Computed values

dolomite-type MgSnB2O6; DFT-HSE06; lattice thermal conductivity along the a axis at 300 K from the Boltzmann transport equation with HSE06: 15.93 W/(m K); lattice thermal conductivity κ_b at 300 K from HSE06 BTE calculations: 15.93 W/(m K); component of the lattice thermal conductivity tensor along c at 300 K (DFT-HSE06, BTE): 10.73 W/(m K); phonon mean free path at which the normalized cumulative κ_L reaches 0.5 (BTE with HSE06, T = 300 K): 51.4 nm; mean phonon thermal conductivity κ_ph at 300 K for isotopically pure material (Boltzmann transport, HSE06): 14.84 W/(m K); relative contribution of four-phonon processes to the scattering of heat-carrying modes at 300 K, from the Boltzmann transport equation with HSE06: 3.3 %
Pt3YGe (P4mm, #99); Ziman's formula (on r²SCAN's electron-phonon coupling, with PBEsol's spin-orbit correction); temperature coefficient of the phonon-limited resistivity at 300 K (r2SCAN, with any spin-orbit correction): 0.350 % per K
Ga2Co3Mn3(11-20) surface (R3m, #160); DFT-r2SCAN; γ_surf: 2.0 J/m²
Cr3GaMg2S8 (R-3m, #166); DFT-r2SCAN (remark: without scattering by spins); r2SCAN phonon thermal conductivity in the a direction at 300 K from Boltzmann transport theory: 10.96 W/(m K); r2SCAN lattice thermal conductivity κ_L in the b direction at 300 K from the phonon Boltzmann equation: 10.96 W/(m K); c-axis lattice thermal conductivity at 300 K from the Boltzmann transport equation with r2SCAN: 10.21 W/(m K); mean κ_lat at 300 K with no phonon–isotope scattering (r2SCAN phonon BTE): 10.83 W/(m K); LTC in the direction of easiest heat flow at 300 K from the phonon Boltzmann equation at the r2SCAN level: 10.96 W/(m K)